Calculated properties

At the r2SCAN (VASP) level, C substituting for Ga at the (111) coherent twin boundary in gallium(III) phosphide (space group F-43m, #216) (rotation twin, q = +1) (remark: not checked against measurements; uncertain by about 0.005 eV from the potential step across the fault) shows a dopant segregation energy at the site closest to the fault plane, taken from the side of the polar fault with the lower dopant energy, negative values meaning segregation is favored of 0.049 eV and a dopant segregation energy at the most favorable site near the fault, taken from the side of the polar fault with the lower dopant energy, negative values meaning segregation is favored of -0.032 eV.
According to LAK on r2SCAN geometries, an O atom (bonded to 2 In and 1 Zn; 3.59 Å from the defect) at interstitial H (charge -1; as H on metal; nearest metals Zn at 1.7 Å, Zn at 1.8 Å, In at 3.0 Å, Ga at 3.0 Å and In at 3.2 Å) in amorphous oxide with a metal composition of In:Ga:Zn = 2:1:2 (remark: such values missed their lab check; a learned potential made the glass; usually not the lowest form at this charge) has a ¹⁷O quadrupolar coupling constant C_Q of 5.38 MHz.
At the HSE06-D3//r2SCAN+rVV10 level, WCl5 adsorbed on the clean p(2×2) Si0.5Ge0.5(100) surface with buckled dimers (coverage 0.82 per nm², reacted: split into WCl3 (on Ge) and 2 × Cl (on Si), 2 W-Cl bonds opened) (remark: the same calculation in r2SCAN+rVV10 missed its lab check; one random arrangement of the alloy; other products may be lower) shows an adsorption energy with surface reaction, referenced to the gas-phase molecule (exothermic negative) of -3.96 eV.
According to PBEsol, Pca2₁ ZrO2 with Sc on 6.25% and V on 6.25% of the cation sites (fully relaxed, one Zr28Sc2V2O64 SQS, uniform shift-across (SA) switching path through Pbcm, O passing through the cation planes) (remark: not checked against measurements) has a switching barrier Eb of 109.1 meV per formula unit, an energy offset of the reversed-polarization state from the starting state, without dopant migration of 3.1 meV per formula unit and a Ps = ΔP/2 along the c axis of 78.5 μC/cm2.
At the level of a mean-field microkinetic model on RPBE//rev-vdW-DF2 (worse than guessing on published processes), thermal atomic layer deposition of Pt on Pt(111) using Pt(CH3)2(CO)2, O2 and CH3OH, pulsed in that order (doses: 10 Pa for 2 s then 100 Pa for 10 s then 100 Pa for 10 s, with 5 s purges) (remark: this model missed its lab check; the model has no sink for the precursor's carbon, so any that stays limits growth; saturation is unsure, as dense layers rebuild the surface; self-limited growth, with solid C favoured) shows a net Pt deposition per ALD cycle at 200 °C of 0.33 atoms/nm² and a net Pt deposition per ALD cycle at 300 °C of 2.9 atoms/nm².
At the transition-state theory on r2SCAN+rVV10 with PBEsol's prefactor level, an individual cobalt atom adsorbed on the (0001) surface of titanium under an equibiaxial compressive strain of 3% (remark: not checked against measurements; probably depends on the cell's size; functionals disagree on its spin; the clean slab's structure differs between functionals; only a scale, as the barrier is under 3 kT) shows a Γ_hop per path in the easiest direction at 250 °C of 3e+11 s⁻¹ and a Γ_hop per path in the easiest direction at 400 °C of 4.9e+11 s⁻¹.
According to HSE06, a nearest-neighbor Al_{Hf}–Ti_{Hf} pair in monoclinic hafnium dioxide (space group P2_1/c, #14) (charge 0, spin 1/2, about C1 symmetry, nucleus: O with 1 Al at 1.85 Å and 2 Hf at 2.03 to 2.13 Å, 2.68 Å from the atom with the most spin) (remark: a lower, rearranged state exists) has a principal component of A(¹⁷O) with the smallest absolute value of -0.91 MHz, a ¹⁷O principal hyperfine coupling constant (middle by magnitude) of -0.98 MHz, a principal component of A(¹⁷O) with the largest absolute value of -16.8 MHz and a core correction A1c to the ¹⁷O Fermi-contact hyperfine coupling of 4.17 MHz.
According to HSE06, a single arsenic vacancy near the interface of fully strained Al0.25Ga0.75As on (001)-oriented GaAs (2.1 Å from interface 1 on the Al0.25Ga0.75As side, at a site with 1 Al and 3 Ga nearest neighbours) (remark: one site in one model; this method missed its lab check) has a disproportionation energy U_eff for 2 D^q → D^(q+1) + D^(q−1), q = +2 of -0.33 eV and a disproportionation energy U_eff for 2 D^q → D^(q+1) + D^(q−1), q = +1 of 0.97 eV.
At the r2SCAN on HSE06 geometries level, Mg on Hf's site next to Sr on Hf's site in HfZrO4 (space group Pc) (polar orthorhombic phase, Hf and Zr in alternate (001) planes, charge -1, spin 1/2, about C1 symmetry, nucleus: O with 1 O at 1.33 Å, 1 Mg at 2.13 Å and 1 Zr at 2.27 Å, with the most spin) (remark: this charge is never the stable one) shows a nuclear quadrupole coupling constant of ¹⁷O of -15.2 MHz and a Voronoi spin population of the atom of 0.410 electrons.
According to rev-vdW-DF2, the reaction Hf(NH3)Cl* → Hf(NH3)* + Cl* on Hf/N-terminated HfN(100) (remark: this method puts whole depositions too far uphill) has a reaction energy at infinite separation of the adsorbed species of 0.64 eV.
According to r²SCAN, the bound vacancy–argon pair in tantalum metal (space group Im-3m, #229) (argon with 9 Ta in its first coordination shell) (remark: not checked against measurements) has a ZPE-uncorrected E_bind(Ar_i–vacancy) with attraction taken as positive of 4.41 eV and an E_bind(Ar_i–vacancy) incl. ZPE (attraction positive) of 4.43 eV.
According to r2SCAN+rVV10, ZrO2 in the antipolar Pbca structure, dual-substituted on the cation sublattice with 3.12% Sc and 3.12% V (relaxed lattice parameters and positions (zero stress), one Zr30ScVO64 SQS, no configurational averaging) has a crystal volume per cation-sublattice site of 33.40 Å3.
According to r²SCAN, a nearest-neighbor Ga_{Ti}–H_{i} pair in rutile titania (charge state 0, C1 symmetry) (remark: the perfect host has unstable modes in r2SCAN) has a length of the defect's H-O bond of 0.976 Å, a H···O distance from the defect H atom to the nearest acceptor it points toward of 2.116 Å and a total spin magnetic moment of 0 Bohr magnetons.
At the PBEsol on r2SCAN geometries level, interstitial N (2.2 Å into the amorphous HfO2 from the electrode's outer plane; nearest its centre are N at 0.0 Å, Hf at 2.1 Å and Ti at 2.1 Å) in a stack of HfO2 (amorphous) contacted on both sides by TiN(001) (remark: atoms' shifts narrowly missed their lab check; one small model of the interface; the stack has a lower, rebuilt form; includes a wider rearrangement of the stack) shows a defect-induced initial-state O 1s binding-energy shift for one atom 3.2 Å from the defect center (lower-valued of 2 site types at that distance) of -1.09 eV, a defect-induced O 1s XPS binding energy shift in the initial-state approximation for the one atom of the higher-valued of 2 types located 3.2 Å from the center of the defect of -0.62 eV and a Hf 4f ΔBE due to the defect (initial state, single atom, r = 3.2 Å from the defect centre) of 0.03 eV.
At the r2SCAN+rVV10 level, the reaction 1/2 Br2(g) → Br(surface) on Br-adsorbed Al(100) (θ = 0.8 Br/nm², initially adsorbate-free surface) (A = 1.27 nm² per surface cell) (remark: this method missed its lab check) shows an average reaction energy from zero to this coverage of -1.87 eV.
At the LC-ωPBE-D3(BJ)/SMD//B3LYP-D4 level, the aqueous cleavage of the Si-H bond of Si(SiH3)(SnH3)(OH)-H (a cluster model of SiGeSn) by F⁻ (3 further explicit waters, etchant at 1 mol/L, associative path) (remark: this method missed its lab check) shows a Gibbs free energy of association of the separated reactants into the reactant complex at 25 °C of 21.5 kJ mol⁻¹, a ΔG(INT) vs. separated reactants (adduct, 25 °C) of 40.5 kJ mol⁻¹, a G_rel of TS2 (Si-H scission, 3 H transfers, T = 25 °C, isolated reactants as zero) of 94.9 kJ mol⁻¹ and a free energy of the product complex with respect to the isolated reactants at 25 °C of -29.6 kJ mol⁻¹.
At the r²SCAN level, a Ga atom (bonded to 4 O at 1.82 to 1.92 Å) in amorphous gallium-zinc oxide (5:1 Ga:Zn) (pristine structure from quench run 7) (remark: such values missed their lab check; a learned potential made the glass) shows a C_Q(⁷¹Ga) of 18.1 MHz and an electric-field-gradient (EFG) asymmetry η of 0.40.
According to HSE06 on r2SCAN geometries, a Zn atom (bonded to 4 O; 3.72 Å from the defect) at an O vacancy (charge 0; the missing O was bonded to 1 In and 3 Zn; nearest metals Zn at 1.7 Å, In at 1.8 Å, Zn at 2.1 Å, Zn at 2.2 Å and Zn at 3.2 Å) in amorphous indium-zinc oxide (1:5 In:Zn) (remark: such values missed their lab check; a learned potential made the glass; includes a lasting rearrangement of the glass) has a ⁶⁷Zn C_Q of 21.1 MHz.
At the r²SCAN level, the C_{i} defect in zirconium disilicide (space group Cmcm, #63) (in equilibrium with CH4 and H2 at 1 bar each, compound phases excluded) (remark: not checked against measurements) shows a log10 of the equilibrium concentration of dissolved C in atoms per host atom at 100 °C of -44.3, a log10 of the equilibrium concentration of dissolved C in atoms per host atom at 400 °C of -22.4 and a log10 of the equilibrium concentration of dissolved C in atoms per host atom at 800 °C of -12.0.
According to HSE06-D3(BJ), the band of the O-H stretch of weakly hydrogen-bonded OH bonded to Si (the lower in wavenumber of 2 such; one mode per cell) at the reacting site before the step O-HfBr3* + NH3 → O-HfBr2(NH2)* + HBr (earlier: HfBr4 binds at O-H and loses Br as HBr) on SiO2(101) (α-cristobalite, 4.9 single silanols/nm²) (A_cell = 1.6 nm²) (remark: such values missed their lab check in r2SCAN+rVV10) has a harmonic frequency of 3690 cm⁻¹.
According to transition-state theory on RPBE with r2SCAN+rVV10's prefactor, a single Pt adatom at a close-packed step of W(110) (remark: the same calculation in r2SCAN+rVV10 missed its lab check on barriers) has a per-path rate constant for hopping along the foot of the step at 25 °C of 370000 s⁻¹, a per-path rate constant for hopping along the foot of the step at 100 °C of 8.1e+06 s⁻¹, a per-path rate constant for hopping along the foot of the step at 250 °C of 2.7e+08 s⁻¹ and a per-path rate constant for hopping along the foot of the step at 400 °C of 1.9e+09 s⁻¹.
At the r²SCAN level, a nearest-neighbor Ga_{Zr}–La_{Zr} pair in baddeleyite (zirconium oxide) (q = -2) (remark: such values missed their lab check, which had only other elements) shows a Zr 3d EB(defective) − EB(pristine) in the initial-state picture for an atom 2.9 Å from the defect centre of -0.67 eV, a Zr 3d EB(defective) − EB(pristine) in the initial-state picture for an atom 3.0 Å from the defect centre of -0.41 eV and a Zr 3d EB(defective) − EB(pristine) in the initial-state picture for an atom 4.6 Å from the defect centre of -0.54 eV.
At the transition-state theory on HSE06-D3(BJ)//r2SCAN+rVV10 level, the reaction PH3(g) + CH3* → PH2* + CH4(g) (exchange with a surface group; the molecule's H atom bonds to the surface group's C atom, and the rest of the molecule stays on the surface) at a surface In atom at the trench's edge on β2(2×4) InAs (001) slab with an otherwise bare surface (with an H-terminated As neighbour, 2.96 nm² supercell) (remark: not checked against measurements) shows a log10 of the rate in s⁻¹ per unoccupied site for gas-phase reactant at 1 Torr crossing the barrier at 400 °C of -1.1, a log10 of the rate in s⁻¹ per unoccupied site for gas-phase reactant at 1 Torr crossing the barrier at 550 °C of -0.5, a log10 of the rate in s⁻¹ per unoccupied site for gas-phase reactant at 1 Torr crossing the barrier at 700 °C of -0.1, a log10 k (s⁻¹) for barrier crossing from the adsorbed state, 400 °C of 3.5, a log10 k (s⁻¹) for barrier crossing from the adsorbed state, 550 °C of 5.1 and a log10 k (s⁻¹) for barrier crossing from the adsorbed state, 700 °C of 6.2.
At the LAK ΔSCF on r2SCAN geometries level, an O atom (neighbours Zn at 2.12 Å (which has 5 O), In at 2.13 Å (6 O), In at 2.14 Å (6 O), In at 2.26 Å (4 O); 3.0 Å from the defect) at an O vacancy holding one H (charge -1; as H on metal; the missing O was bonded to 4 In; nearest metals In at 2.0 Å, In at 2.4 Å, Zn at 2.6 Å, In at 2.8 Å and In at 2.8 Å) in amorphous oxide with a metal composition of In:Ga:Zn = 10:1:1 (remark: not checked against measurements; a learned potential made the glass; it may ionize in a larger cell; metals trap two of the electrons, and in HSE06 such forms are almost never as stable as charge +1; includes a lasting rearrangement of the glass; without the cell's charged background, about 0.2 eV higher per unit of positive charge) shows an oxygen 1s core-level binding energy minus its mean value in the film without defects of 0.10 eV.
According to harmonic transition-state theory on RPBE//rev-vdW-DF2, the reaction CoCl2* → CoCl* + Cl* on Si-terminated CoSi2(111) precovered with 5.4 CH3 per nm² (lateral cell area: 1.12 nm²) (remark: the saddle has no imaginary mode on a rigid slab; the surface itself rearranges) has a decadic logarithm of the reactive sticking coefficient at 300 °C in the absence of blocking by the layer of 0.0.
At the r2SCAN+rVV10 level, the band of the O-H stretch of hydrogen-bonded OH bonded to Ga and In (the lower in wavenumber of 2 such; one mode per cell) at the reacting site before the step O-H* + O-WF5* → (O)2WF4* + HF (earlier: WF6 binds at O-H and loses F as HF) on amorphous InGaZnO4 with 6.9 OH/nm² (A_cell = 1.2 nm²) (remark: such values missed their lab check in r2SCAN+rVV10; one small patch, and a learned potential made the glass) shows a harmonic frequency of 3262 cm⁻¹ and a harmonic wavenumber with deuterium substituted for hydrogen of 2381 cm⁻¹.
According to vdW-DF2, RuCp2 adsorbed on bare Ni(111) (coverage 1.20 per nm², reacted: split into RuC5H5 (on Ni) and C5H5 (on Ni), 5 Ru-C bonds opened) (remark: the same calculation in r2SCAN+rVV10 missed its lab check; other products may be lower) has an adsorption energy with surface reaction, referenced to the gas-phase molecule (exothermic negative) of -0.73 eV.
According to r2SCAN on geometries relaxed in each spin, gaseous Ti(C17H29)(C7H7) (C17H29 has SMILES CC(C)(C)c1cc(C(C)(C)C)[c-](C(C)(C)C)c1, C7H7 has SMILES C1=CC=C[CH-]C=C1) (from the crystal structure (P21/c, Z = 4, primitive cell), Zr-analogue packing assumed (hypothetical)) has an energy gap E(S = 1) − E(S = 0) of 95 kJ mol⁻¹.
According to r2SCAN+rVV10, a silicon dangling bond with C_2O back-bonds near the interface of a SiO2 layer on 3C-SiC(001) (0.8 Å into the 3C-SiC from interface 1, total charge 0, reaction: Si• + H2 → Si-H + H) (remark: one path at one site in one model; the reactants have a lower arrangement; the same calculation in HSE06 missed its lab check) has an energy of the reaction-path starting point relative to the neutral dangling bond and H2 at infinite separation of 0.68 eV.
At the r2SCAN+rVV10 level, a short-circuited metal-insulator-metal stack (metal: Rh(111), insulator: wurtzite Zn0.67Mg0.33O(0001)) (8 cation monolayers, minority cation in zigzag chains, fcc Rh lattice-matched to the film, abrupt monodomain model, interface on the head side of the polarization) (remark: not checked against measurements) shows a 2D density of Zn(film)···Rh(electrode) close contacts of 15.9 per nm², a minimum distance between Zn in the film and Rh in the electrode of 2.55 Å, an avg. contact length, film Zn to electrode Rh of 2.74 Å, a 2D density of Mg(film)···Rh(electrode) close contacts of 9.8 per nm², a minimum distance between Mg in the film and Rh in the electrode of 2.73 Å and an avg. contact length, film Mg to electrode Rh of 3.03 Å.
According to r2SCAN with a full core hole, an O atom (neighbours In at 2.09 Å (which has 4 O), In at 2.15 Å (6 O), In at 2.16 Å (3 O); 2.3 Å from the defect) at an O vacancy (charge 0; the missing O was bonded to 2 In and 2 Zn; nearest metals In at 1.7 Å, Zn at 2.2 Å, In at 2.4 Å, Zn at 2.6 Å and Zn at 3.3 Å) in amorphous indium-zinc oxide (2:1 In:Zn) (remark: such values missed their lab check; a learned potential made the glass) has an O K-edge XAS onset shift vs. the same atom in the defect-free structure of -0.56 eV and a defect-induced shift of the same atom's O K-edge absorption centroid of -0.08 eV.
At the r2SCAN ΔSCF on r2SCAN+rVV10 geometries level, a Ru atom (in a molecule with no bond to the surface; bonded to 10 C) of intact adsorbed Ru(EtCp)2 on β-Si3N4(0001) with 6.0 NH2 and 6.0 NH per nm² (coverage 0.67 per nm²) (remark: its lab check passed, but had no case like this; its calibration, in a metal, may not carry over; less sure for a transition metal in a compound) shows a BE(Ru 3d5/2) relative to E_vac of the surface prior to adsorption (single-line experimental calibration) of 284.71 eV.